{"formula": "Pt3Zn3Sn2", "sg": "Pm", "case": "-0.8% uniaxial strain along [010]", "xc": "GGA-PBE", "mean atomic volume [Å3/atom]": 19.0}